With HSE06 on r2SCAN+rVV10 geometries, we obtain for polar o-ZrO₂ with 3.12% of the cations replaced by Ca and 1.56% of the O sites left vacant as compensation (epitaxially strained to the (001) plane of the polar phase at -1% biaxial strain, in its own lowest-energy orientation, single Zr₃₁CaO₆₃ SQS) (remark: not checked against measurements) a relative energy with respect to the ferroelectric Pca2_1 film of 0.0 meV per formula unit.
With DFT-LDA, we obtain for antipolar orthorhombic (Pbca) ZrO2 with Mg on 3.12% of the cation sites and compensating vacancies on 1.56% of the O sites (clamped to the polar phase's (001) plane at -2% biaxial strain, in its own lowest orientation, one quasi-random Zr31MgO63 cell) (remark: not checked against measurements) a relative energy with respect to the ferroelectric Pca2_1 film of -41.4 meV per formula unit.
Calculations on polar orthorhombic (Pca21) HfO2 with Ba on 3.12% of the cation sites and compensating vacancies on 1.56% of the O sites (clamped to the polar phase's (111) plane at 0% biaxial strain, in its own lowest orientation, one quasi-random Hf31BaO63 cell) with DFT-LDA (remark: not checked against measurements) yield a relative energy with respect to the ferroelectric Pca2_1 film of 0.0 meV per formula unit.
Calculations on polar orthorhombic (Pca21) HfO2 (clamped to the polar phase's (111) plane at -1% biaxial strain, in its own lowest orientation) with r²SCAN (remark: not checked against measurements) yield a relative energy with respect to the ferroelectric Pca2_1 film of 0.0 meV per formula unit.